Compound  Symmetry  System  expt.  Method  Remark  Result
C10H16N2O3Te4  C2/c, #15  -  -  HSE06+D3(BJ)  -  heat of formation -0.04 eV per atom
δ-Ni2Al3  P-3m1  -  formation enthalpy = -282.6 kJ/mol, or -0.5858 eV/atom (δ)  r2SCAN  -  heat of formation -0.64 eV per atom
ordered Mg0.25Zn0.75Ni  P4/mmm, #123  -  -  r2SCAN+rVV10  doubtful: it includes the strain energy of another functional's geometry  heat of formation -0.23 eV per atom
Al8Pb  I4/mmm, #139  -  -  r2SCAN  -  compression modulus 73 GPa
RuNi2Pt2Pd  P4/mmm, #123  -2% biaxial strain in the (001) plane  -  r2SCAN  -  total magnetic moment per atom 0.41 Bohr magnetons per atom
InPS3Se  P1, #1  -  -  PET-OMat-S (machine-learned potential)  -  heat of formation -0.36 eV per atom
Co2Mg3  P-3m1, #164  -  -  PET-OMat-S (machine-learned potential)  -  heat of formation 0.24 eV per atom
ordered ScHf2.5Zr0.5N4  I4/mmm, #139  -  -  PET-OMat-S (machine-learned potential)  -  atomic volume 11.7 Å³ per atom
CuGa2Te4  Fmm2, #42  -  -  r2SCAN+rVV10  -  density of states N(E) averaged over approximately EF ± 0.4 eV 0.426 states/eV per atom
Pb3SeTe2  C2/c, #15  -  -  r2SCAN  -  heat of formation -0.55 eV per atom
V2WNb2  R-3m  -  -  PBEsol+DMFT  -  largest long-lived d-shell local moment in the paramagnetic state 0.305 μ_B; max. d-shell μ_inst 1.871 μ_B; mass enhancement m*/m 1.210
W2TiS6  P-6m2, #187  -  -  MS1  doubtful: it includes the strain energy of another functional's geometry  heat of formation -0.89 eV per atom
Mg2V2O7  P-1, #2  -0.5% uniaxial strain along [010]  -  r2SCAN  -  E_strain 0.104 meV per atom; uniaxial normal stress (compression negative) -0.533 GPa
Hf4Ti2SiGe3  Amm2  -  -  MACE-MPA-0 (machine-learned potential)  -  atomic volume 17.7 Å³ per atom
SrSn5Te6  C2/m, #12  -  -  PET-OMat-S (machine-learned potential)  -  compression modulus 36 GPa
C4H12F4O2Se2Sn2  P-1, #2  at 0.5 GPa  -  r2SCAN+D3(BJ)-ATM  -  hole eff. mass (directional harmonic avg.) 2.183 m0